At the HSE06 on r²SCAN geometries level, an O atom (bonded to 1 In, 1 Ga and 2 Zn; to 1 In, 1 Ga and 1 Zn without the defect; 3.09 Å from the defect) at interstitial H (charge -1; as a hydroxyl; nearest metals Ga at 2.4 Å, Zn at 2.8 Å, In at 2.9 Å, Ga at 3.0 Å and Ga at 3.2 Å) in reduced-density amorphous InGaZnO$_{4}$ (ρ = 5.24 g cm⁻³) (remark: such values missed their lab check; a learned potential made the glass; it may ionize in a larger cell; metals trap two of the electrons, and in HSE06 such forms are almost never as stable as charge +1; includes a lasting rearrangement of the glass) shows a ¹⁷O quadrupolar coupling constant C_Q of -3.19 MHz.